Task: estimate the DD-PBE0 on HSE06 geometries result for a complex of substitutional F on the O site and substitutional Hf on the Zr site in monoclinic ZrO2 (charge 0, spin 1/2, on the O site with 3 Zr at a mean 2.09 Å, about C1 symmetry, nucleus: Zr with 6 O at 2.12 to 2.26 Å and 1 F at 2.23 Å, with the most spin) (remark: hardly checked against measurements for such a metal; the orbital term is left out, and may be large; the isotropic part lacks core polarization).
Answer: ⁹¹Zr anisotropic hyperfine coupling constant b (A∥ = a + 2b) -12.4 MHz